First-principles data

r2SCAN+SOC predicts that Ca2Pd2Ge (Fdd2, No. 43) (remark: The undoped crystal's own electrons and holes change the coefficient by 10 μV/K or more up to 10²⁰ per cm³ at 300 K, up to 10²¹ at 600 K and up to 10²¹ at 900 K, and the second set's often at heavier doping and lower temperature too. Those values, of which some even have their sign reversed, hang on the overlap, and on giving electrons and holes the same relaxation time. HSE06 gives these bands no gap) has a undoped Seebeck coefficient with scattering by density of states (300 K) of 41 μV/K, a undoped Seebeck coefficient with scattering by density of states (600 K) of 50 μV/K and a undoped Seebeck coefficient with scattering by density of states (900 K) of 46 μV/K.
r2SCAN+SOC predicts that CaAgSeF (P4/nmm, No. 129) has a undoped Seebeck coefficient with scattering by density of states (900 K) of -817 μV/K.
r2SCAN+SOC gives B2 TiOs (Pm-3m) (remark: The undoped crystal's own electrons and holes change the coefficient by 10 μV/K or more up to 10²¹ per cm³ at 300 K, up to 10²¹ at 600 K and up to 10²¹ at 900 K, and the second set's often at heavier doping and lower temperature too. Those values hang on the overlap, and on giving electrons and holes the same relaxation time. HSE06 gives these bands no gap) a undoped Seebeck coefficient with scattering by density of states (300 K) of 2 μV/K, a undoped Seebeck coefficient with scattering by density of states (600 K) of 4 μV/K and a undoped Seebeck coefficient with scattering by density of states (900 K) of 5 μV/K.
r2SCAN+SOC gives BiRhO3 (Pnma, No. 62) (remark: The undoped crystal's own electrons and holes change the coefficient by 10 μV/K or more up to 10¹⁹ per cm³ at 600 K and up to 10²⁰ at 900 K, and the second set's often at heavier doping and lower temperature too. Those values, of which some even have their sign reversed, hang on the gap, and on giving electrons and holes the same relaxation time. r2SCAN usually makes a gap too narrow. HSE06 gives these bands a gap of 1.65 eV) a undoped Seebeck coefficient with scattering by density of states (300 K) of -272 μV/K, a undoped Seebeck coefficient with scattering by density of states (600 K) of -238 μV/K and a undoped Seebeck coefficient with scattering by density of states (900 K) of -186 μV/K.
HSE06+SOC predicts that GaAl2As3 (Cc, No. 9) has a undoped Seebeck coefficient with scattering by density of states (900 K) of -341 μV/K.
r2SCAN+SOC predicts that ZnIn2Te4 (I-4) has a undoped Seebeck coefficient with scattering by density of states (600 K) of -844 μV/K and a undoped Seebeck coefficient with scattering by density of states (900 K) of -491 μV/K.
HSE06+SOC predicts that LiAlB14 (Imma, No. 74) has a undoped Seebeck coefficient with scattering by density of states (900 K) of -855 μV/K.
r2SCAN+SOC gives delafossite CuGaO2 (R-3m, No. 166) (remark: The undoped crystal's own electrons and holes change the coefficient by 10 μV/K or more up to 10¹⁸ per cm³ at 900 K, and the second set's often at heavier doping and lower temperature too. Those values hang on the gap, and on giving electrons and holes the same relaxation time. r2SCAN usually makes a gap too narrow. HSE06 gives these bands a gap of 2.43 eV) a undoped Seebeck coefficient with scattering by density of states (900 K) of -680 μV/K.
r2SCAN+SOC gives Ag2MgSiSe4 (I-42m, No. 121) a undoped Seebeck coefficient with scattering by density of states (900 K) of -672 μV/K.
HSE06+SOC gives ScAl2CON (R-3m, No. 166) a undoped Seebeck coefficient with scattering by density of states (600 K) of 250 μV/K and a undoped Seebeck coefficient with scattering by density of states (900 K) of 254 μV/K.
r2SCAN+SOC gives Bi4O7 (P-1, No. 2) (remark: The undoped crystal's own electrons and holes change the coefficient by 10 μV/K or more up to 10¹⁸ per cm³ at 900 K, and the second set's often at heavier doping and lower temperature too. Those values hang on the gap, and on giving electrons and holes the same relaxation time. r2SCAN usually makes a gap too narrow. HSE06 gives these bands a gap of 2.14 eV) a undoped Seebeck coefficient with scattering by density of states (900 K) of -786 μV/K.
r2SCAN+SOC gives Ag6CrSiO8 (I41/amd, No. 141) (remark: The undoped crystal's own electrons and holes change the coefficient by 10 μV/K or more up to 10²⁰ per cm³ at 300 K, up to 10²⁰ at 600 K and up to 10²¹ at 900 K, and the second set's often at heavier doping and lower temperature too. Those values, of which some even have their sign reversed, hang on the gap, and on giving electrons and holes the same relaxation time. r2SCAN can close a real gap. HSE06 gives these bands a gap of 0.68 eV) a undoped Seebeck coefficient with scattering by density of states (300 K) of -106 μV/K, a undoped Seebeck coefficient with scattering by density of states (600 K) of -97 μV/K and a undoped Seebeck coefficient with scattering by density of states (900 K) of -96 μV/K.